Computed values

compound	case	theory	remark	result
isolated He⁰–Fe⁰ atom pair	lowest electronic state found, relative to the separate atoms	scalar-relativistic LDA	not checked against measurements	interaction energy (2 Å apart) 0.188 eV; interaction energy (2.2 Å apart) 0.115 eV; interaction energy (2.4 Å apart) 0.064 eV; interaction energy (2.6 Å apart) 0.036 eV; interaction energy (2.8 Å apart) 0.015 eV; interaction energy (3 Å apart) 0.003 eV
clean Ru(0001)	reaction Si(OH)(OtBu)3 → Si(OH)(OtBu)2* + OtBu* (Si(OH)(OtBu)3 = tris(tert-butoxy)(hydroxy)silane), 1.01 nm² cell	RPBE//r2SCAN+rVV10	not checked against measurements	reaction energy (from the separated reactants to the adsorbed products, with the surface annealed) 1.05 eV
α-Al2O3	W in an interstitial position (W(i)), charge +1, spin 1/2, about Ci symmetry, nucleus: W with 6 O at 2.13 to 2.15 Å and 2 Al at 2.28 Å, part of the defect and with the most spin	HSE06	transition-metal guests' couplings missed their lab check; much of the isotropic part may be the PAW potential's error; the PAW potential made test molecules' isotropic parts too large; the orbital term is left out, and may be large; the isotropic part lacks core polarization; in a test radical the isotropic part was over 25% off the all-electron value	isotropic ¹⁸³W hyperfine coupling a -186 MHz
MoCp2 adsorbed on Si-terminated tetragonal MoSi2(112)	-	r2SCAN+rVV10//rev-vdW-DF2	the same calculation in rev-vdW-DF2 missed its lab check	formation energy (against Mo(s), CH4(g) and H2(g)) 11.46 eV